DFT results

- PdBa2O3 (Immm), neutral vacancy on the O sublattice (VO) (next to 2 Pd), 30-site supercell, all Δμ = 0 relative to the elemental phases: MACE-MPA-0 (machine-learned potential) E_f 2.65 eV
- ordered Sn0.5Si0.5C (P3m1), neutral vacancy on the Sn sublattice (VSn) (site 2 of 3), 36-site supercell, all Δμ = 0 relative to the elemental phases: PBEsol+D3(BJ) (remark: doubtful: it includes the strain energy of another functional's geometry) E_f 5.70 eV
- ordered Sc0.5In0.25Ga0.25N (R-3m), neutral vacancy on the N sublattice (VN) (next to 3 Ga and 3 Sc), 32-site supercell, all Δμ = 0 relative to the elemental phases: PET-OMat-S (machine-learned potential) E_f 2.91 eV
- In2Ga3AlN6 (Pm), neutral In-on-Ga antisite (site 1 of 3), 24-atom cell, from the pure elements: PBE E_f 1.30 eV
- löllingite-type RuAs2, neutral As antisite on the Ru site (AsRu), supercell size: 24 atoms, chemical potential limit: Ru-rich: SCAN (remark: doubtful: it includes the strain energy of another functional's geometry) E_f 4.93 eV
- Al4Sb3P (P-43m), neutral Al vacancy, 32-atom cell, from the pure elements: PBE (remark: doubtful: it includes the strain energy of another functional's geometry) E_f 2.13 eV
- In3Ga3As5Sb (P3m1), neutral As vacancy (site 2 of 5), 48-atom cell, from the pure elements: r2SCAN E_f 3.12 eV
- Sn2Cu3Ag3 (Pmm2), neutral vacancy on the Sn sublattice (VSn) (site 1 of 2), 32-atom supercell, -0.75% in-plane biaxial strain, (100)-oriented in the ordered crystal's frame, pure-element reservoirs: LDA E_f 1.38 eV
- ordered W0.5Mo0.5S1.75Se0.25 (Pm), neutral W antisite on the Mo site (WMo) (next to 5 S and 1 Se), 24-site supercell, all Δμ = 0 relative to the elemental phases: optB86b-vdW (remark: doubtful: it includes the strain energy of another functional's geometry) E_f 0.26 eV
- ordered TiSi0.5Ge0.5 (P-6m2), neutral vacancy on the Si sublattice (VSi), 36-site supercell, all Δμ = 0 relative to the elemental phases: TPSS (remark: doubtful: it includes the strain energy of another functional's geometry) E_f 2.54 eV
- MoSi4C5 (P3m1), neutral vacancy on the Mo sublattice (VMo), 40-site supercell, all Δμ = 0 relative to the elemental phases: r2SCAN E_f 2.47 eV
- NiPtTi2Si2 (Pmc21), neutral vacancy on the Si sublattice (VSi) (site 2 of 2), 24-site supercell, all Δμ = 0 relative to the elemental phases: LDA (remark: doubtful: it includes the strain energy of another functional's geometry) E_f 4.01 eV
- VMo3S7Se (Cm), neutral Se antisite on the S site (Se_S) (site 3 of 7), 24-site supercell, all Δμ = 0 relative to the elemental phases: LDA (remark: doubtful: it includes the strain energy of another functional's geometry) E_f 0.65 eV
- RbKSn2O3 (R-3m), neutral O vacancy, under +1% of biaxial strain in the (0001) plane (on the ordered crystal's own axes), 28-atom cell, from the pure elements: PBE+D3(BJ) E_f 3.72 eV
- InTi4C2Sb (P-6m2), neutral vacancy on the Ti sublattice (VTi) (site 2 of 2), 32-site supercell, all Δμ = 0 relative to the elemental phases: optB88-vdW (remark: doubtful: it includes the strain energy of another functional's geometry) E_f 4.37 eV
- SnPtTeSSe2, neutral Se-on-Pt antisite in a sheet, 36-atom cell, from the pure elements: PBEsol E_f 1.62 eV